Computed values

DFT (r2SCAN) predicts that La3Rh4Cu4 (space group Immm) has a magnetization M of 0.00 Bohr magnetons per atom.

DFT (r2SCAN) gives Ni2RuZnGa2 (space group P4/mmm) a magnetization M of 0.00 Bohr magnetons per atom.